Crystal	Space group	System	expt.	Method	Calculated bandgap [eV]
rock-salt TiN	#225	biaxial ε_∥ = +2%, (110) plane	unstrained TiN (rock-salt (B1), Fm-3m): band gap = 0 eV (a metal, no gap)	LDA	0.0